crystal & space group & functional & density of states within about 0.2 eV of the Fermi level [states/eV per atom] \\
\hline
CuSn$_2$ & I4/mmm & DFT (PBEsol) & 0.417 \\